Simulation summary

formula; symmetry; case; theory; remark; surface energy γ [J m-2]
In31Bi29O; P1; (10-1) surface; r2SCAN+rVV10; -; 0.45
AuNi3N(011); Cmcm, no. 63; ISPIN = 1; r²SCAN; -; 1.42
Mo2W3Nb(132); Imma, no. 74; -; r²SCAN; -; 3.21
InCu15AgB15S32(110); P-4, no. 81; -; r²SCAN; -; 0.33
FeTiTe; F-43m; (111) surface, no spin; r²SCAN; may be polar; 1.68
Ta16Ca7TeO48(20-1); Cm, no. 8; -; r²SCAN; may be polar; 1.02
SF8(11-23); R-3, no. 148; -; r2SCAN+rVV10; perhaps lowered by a distortion; 0.05
ScTe2(100); Pa-3, no. 205; -; r2SCAN+rVV10; perhaps lowered by a distortion; 0.35